## SnSiTe3 (C2/m, monoclinic)
r²SCAN+rVV10 shifted to the HSE06 gap results
static refractive index n(0): 4.00
electronic contribution to the dielectric constant: 16.0
refractive index at 589 nm: 3.46
long-wavelength birefringence: 0.705
Δn(589 nm): 2.143
direct optical absorption onset E_onset at 1 μm⁻¹: 0.65 eV

## Ir4CoV4 (I4/mmm, tetragonal)
r2SCAN meta-GGA results
average V Bader charge: 0.98 e
average Co Bader charge: 0.02 e
average Ir Bader charge: -0.98 e